diamond cubic Si [Fd-3m], S on Si's site next to Zn on Si's site, charge +1, spin 1/2, about Cs symmetry, nucleus: S with 3 Si at 2.34 to 2.35 Å and 1 Zn at 2.59 Å, part of the defect, 4.03 Å from the atom with the most spin by HSE06 (remark: probably depends on the cell's size; the isotropic part lacks core polarization) => ³³S Fermi contact hyperfine coupling -1.82 MHz, ³³S axial hyperfine coupling constant b (where A∥ = a + 2b) 0.56 MHz
monoclinic hafnium(IV) oxide, S(O)-W(Hf) associate, charge +1, spin 1/2, on the O site with 4 Hf at a mean 2.20 Å, about C1 symmetry, nucleus: S with 1 W at 2.27 Å and 3 Hf at 2.44 to 2.50 Å, part of the defect, 2.27 Å from the atom with the most spin by DD-PBE0 on HSE06 geometries (remark: the isotropic part lacks core polarization) => ³³S Fermi contact hyperfine coupling -7.39 MHz, ³³S axial hyperfine coupling constant b (where A∥ = a + 2b) 2.90 MHz
wurtzite ZnO [P63mc], S on O's site, charge +1, spin 1/2, about C1 symmetry, nucleus: S with 4 Zn at 2.26 to 2.28 Å, part of the defect and with the most spin by r2SCAN on HSE06 geometries (remark: this charge is never the stable one; not fully relaxed; probably depends on the cell's size; sensitive to the k-mesh; the isotropic part lacks core polarization) => ³³S Fermi contact hyperfine coupling 7.37 MHz, ³³S axial hyperfine coupling constant b (where A∥ = a + 2b) 10.7 MHz
4H-carborundum, Ga(Si)-S(C) associate, 4H polytype, charge 0, spin 1/2, on the hexagonal site of C and the hexagonal site of Si, about C1 symmetry, nucleus: S with 3 Si at 2.16 to 2.19 Å and 1 Ga at 2.28 Å, part of the defect, 2.19 Å from the atom with the most spin by HSE06 (remark: may not be the lowest state of this charge; the cell is far too small for this state; sensitive to the k-mesh; the isotropic part lacks core polarization) => ³³S Fermi contact hyperfine coupling 62.4 MHz, ³³S axial hyperfine coupling constant b (where A∥ = a + 2b) 1.59 MHz